When Ni5Ge3 (C2/c, no. 15) (at a pressure of 5 GPa) is calculated with GGA-PBEsol, the maximum first-shell Ge–neighbour separation r_max is 2.681 Å and the relative change in volume ΔV/V0 is -2.540 %. We ran DFT-LDA on ordered PtPdGe0.5Si1.5 (Pm, no. 6) ((001)-plane biaxial strain: -1.5%) and found that its maximum first-shell Ge–neighbour separation r_max is 2.810 Å and its εzz (z normal to the (001) plane) is 1.718 %.